Computed values

compound  case  functional  isotropic hyperfine parameter A_iso of ¹⁴N [MHz]  dipolar hyperfine coupling T of ¹⁴N (A∥ = A_iso + 2T) [MHz]  e²Qq/h (¹⁴N) [MHz]  N↑ − N↓ in the atom's Voronoi cell [electrons]
beta-Si3N4  substitutional Mg on the Si site (Mg_Si), charge 0, spin 1, about Cs symmetry, nucleus: N with 2 Si at 1.73 to 1.74 Å and 1 Mg at 1.98 Å, with the most spin  DD-PBE0 on HSE06 geometries  11.5  17.7  4.87  0.734